Calculated properties

* Sr2CuO2I [R-3m, #166]: LDA frequency of the lowest Γ-point optical mode (negative values denote imaginary frequencies) 57.52 cm^-1